Calculations on AuCu2In (#123) with PBEsol (remark: doubtful) yield a mean Fermi velocity of 11.14 10⁵ m/s.

With r2SCAN, we obtain for YIr (#194) a mean Fermi velocity of 3.426 10⁵ m/s.